Computed values

formula & symmetry & case & functional & remark & overall reaction energy per atom removed [eV] \\
\hline
amorphous HfOF2 & - & reaction Hf* + 4 F* + 2 CH4(g) → Hf vacancy + HfF2(CH3)2(g) + 2 HF(g) at a top Hf atom (originally bonded to 6 F), 1.39 nm² cell & rev-vdW-DF2//r2SCAN+rVV10 & r2SCAN+rVV10 missed its lab check on which materials etch; one site of one small amorphous model & 6.82 \\
a-HfO2 surface, F surface density 6.7 nm⁻² & - & reaction Hf* + 4 F* + 3 Sn(acac)2(g) → Hf vacancy + HfF(acac)3(g) + 3 SnF(acac)(g) at a top Hf atom (originally bonded to 5 F and 1 O), 1.19 nm² cell & RPBE//r2SCAN+rVV10 & r2SCAN+rVV10 missed its lab check on which materials etch; one patch of a glass that a learned potential made; the surface is metastable, as it has a lower form & 0.79 \\
(10-14) NiCl2 with one additional NiCl2 unit & - & reaction Ni* + 2 Cl* + 2 Hacac(g) → Ni(acac)2(g) + 2 HCl(g) at the added Ni atom (originally bonded to 4 Cl), 1.44 nm² cell & rev-vdW-DF2//r2SCAN+rVV10 & r2SCAN+rVV10 missed its lab check on which materials etch; another spin state is close in energy; its electronic state is in doubt & 0.17 \\
MgCl2 bulk phase & R-3m & etch reaction MgCl2(s) + HNMe2(g) → MgCl(NMe2)(g) + HCl(g) & rev-vdW-DF2//r2SCAN+rVV10 & only r2SCAN+rVV10 has a lab check's verdict & 3.93 \\
fluorinated ZnO(10-10) in the wurtzite structure, 11.9×10¹⁴ F/cm² & - & reaction Zn* + 2 F* + 2 PEt3(g) → Zn vacancy + ZnF2(PEt3)2(g) at a top Zn atom (originally bonded to 4 F and 1 O), 1.34 nm² cell & HSE06-D3(BJ)//r2SCAN+rVV10 & not checked against measurements; the surface is metastable, as it has a lower form & 0.32 \\
fluorinated (0001)-oriented alpha-phase Al2O3, fluorine areal density 10.2×10¹⁴ cm⁻² & - & reaction Al* + 3 F* + C2H6(g) → Al vacancy + AlF2(C2H5)(g) + HF(g) at a top Al atom (originally bonded to 3 F and 3 O), in a rebuilt form of the surface, 1.37 nm² cell & HSE06-D3(BJ)//r2SCAN+rVV10 & r2SCAN+rVV10 missed its lab check on which materials etch; the starting site has a lower form; the surface has many rebuilt forms, and lower ones may exist & 6.27 \\
bulk HfF4 & C2/c & etch reaction HfF4(s) + 2 CO(g) → HfF4(CO)2(g) & rev-vdW-DF2//r2SCAN+rVV10 & only r2SCAN+rVV10 has a lab check's verdict & 1.48 \\
HfO2 bulk phase & P21/c & etch reaction HfO2(s) + 4 CH3OH(g) → Hf(OCH3)4(g) + 2 H2O(g) & rev-vdW-DF2//r2SCAN+rVV10 & only r2SCAN+rVV10 has a lab check's verdict & 1.51 \\
LaF3 surface with (0001) orientation & - & reaction La* + 3 F* + Al(CH3)3(g) → La vacancy + LaF2(CH3)(g) + AlF(CH3)2(g) at a top La atom (originally bonded to 9 F), 1.33 nm² cell & ωB97M-V//r2SCAN+rVV10 & r2SCAN+rVV10 missed its lab check on which materials etch & 7.23 \\
a-HfF4 & - & reaction Hf* + 4 F* + 2 Si(CH3)3(OCH3)(g) → Hf vacancy + HfF2(OCH3)2(g) + 2 SiF(CH3)3(g) at a top Hf atom (originally bonded to 6 F), 1.39 nm² cell & HSE06-D3(BJ)//r2SCAN+rVV10 & r2SCAN+rVV10 missed its lab check on which materials etch; one site of one small amorphous model & 2.42 \\
SrF2 surface with (111) orientation & - & reaction Sr* + 2 F* + Zn(C2H5)2(g) → Sr vacancy + SrF(C2H5)(g) + ZnF(C2H5)(g) at a top Sr atom (originally bonded to 7 F), 1.29 nm² cell & RPBE//r2SCAN+rVV10 & r2SCAN+rVV10 missed its lab check on which materials etch & 6.63 \\
bulk AlF3 & R-3c & etch reaction AlF3(s) + 2 C2H6(g) → AlF(C2H5)2(g) + 2 HF(g) & rev-vdW-DF2//r2SCAN+rVV10 & only r2SCAN+rVV10 has a lab check's verdict & 6.64 \\
CoCl2 bulk phase & R-3m & etch reaction CoCl2(s) + HNMe2(g) → CoCl(NMe2)(g) + HCl(g) & RPBE//r2SCAN+rVV10 & only r2SCAN+rVV10 has a lab check's verdict & 1.58 \\
MgF2(110) & - & reaction Mg* + 2 F* + pyridine(g) → Mg vacancy + MgF2(py)(g) (py = pyridine) at a top Mg atom (originally bonded to 5 F), 1.58 nm² cell & ωB97M-V//r2SCAN+rVV10 & not checked against measurements & 4.51 \\
GaF3(01-12) at its sixfold site & - & reaction Ga* + 3 F* + Al(CH3)3(g) → Ga vacancy + GaF2(CH3)(g) + AlF(CH3)2(g) at a top Ga atom (originally bonded to 6 F), 2.01 nm² cell & r2SCAN+rVV10 & this method missed its lab check on which materials etch & 3.05 \\
ScF3 bulk phase & Pm-3m & etch reaction ScF3(s) + 3 HBr(g) → ScBr3(g) + 3 HF(g) & HSE06-D3(BJ)//r2SCAN+rVV10 & only r2SCAN+rVV10 has a lab check's verdict & 3.79 \\
InF3 bulk phase & R-3c & etch reaction InF3(s) + 2 CH3OH(g) → InF(OCH3)2(g) + 2 HF(g) & rev-vdW-DF2//r2SCAN+rVV10 & only r2SCAN+rVV10 has a lab check's verdict & 3.46 \\
CuCl2(001) & - & reaction Cu* + 2 Cl* + TMEDA(g) → Cu vacancy + CuCl2(TMEDA)(g) (TMEDA = tetramethylethylenediamine) at a top Cu atom (originally bonded to 4 Cl), 1.67 nm² cell & RPBE//r2SCAN+rVV10 & not checked against measurements; a lower magnetic state may exist; its electronic state is in doubt & 0.31 \\
(-111) surface of β-ZrF4 & - & reaction Zr* + 4 F* + H(Me2amd)(g) → Zr vacancy + ZrF3(Me2amd)(g) + HF(g) (Me2amd = N,N'-dimethylacetamidinate) at a top Zr atom (originally bonded to 6 F), 1.80 nm² cell & r2SCAN+rVV10 & this method missed its lab check on which materials etch & 3.04 \\
YF3 surface with (010) orientation & - & reaction Y* + 3 F* + 3 Hhfac(g) → Y vacancy + Y(hfac)3(g) + 3 HF(g) at a top Y atom (originally bonded to 8 F), 1.66 nm² cell & HSE06-D3(BJ)//r2SCAN+rVV10 & r2SCAN+rVV10 missed its lab check on which materials etch & 4.10 \\
fluorinated β-Ga2O3 (010) surface with an F coverage of 11.6 nm⁻² & - & reaction Ga* + 3 F* + 3 Al(CH3)3(g) → Ga vacancy + Ga(CH3)3(g) + 3 AlF(CH3)2(g) at a top Ga atom (originally bonded to 3 F and 2 O), 1.37 nm² cell & RPBE//r2SCAN+rVV10 & r2SCAN+rVV10 missed its lab check on which materials etch; the surface is metastable, as it has a lower form & -1.10 \\
LiF bulk phase & Fm-3m & etch reaction LiF(s) + CH3CN(g) → LiF(CH3CN)(g) & HSE06-D3(BJ)//r2SCAN+rVV10 & only r2SCAN+rVV10 has a lab check's verdict & 2.25 \\
fluorinated bixbyite Y2O3(111), with 3.1 F per nm² & - & reaction Y* + 3 F* + 3 SiCl4(g) → Y vacancy + YCl3(g) + 3 SiFCl3(g) at a top Y atom (originally bonded to 3 O and 3 F), 1.94 nm² cell & rev-vdW-DF2//r2SCAN+rVV10 & r2SCAN+rVV10 missed its lab check on which materials etch & 6.72 \\
anatase TiO2(101) fluorinated to 10.3 F per nm² & - & reaction Ti* + 4 F* + 4 Sn(acac)2(g) → Ti vacancy + Ti(acac)4(g) + 4 SnF(acac)(g) at a top Ti atom (originally bonded to 4 O and 2 F), 1.16 nm² cell & rev-vdW-DF2//r2SCAN+rVV10 & r2SCAN+rVV10 missed its lab check on which materials etch & 3.53 \\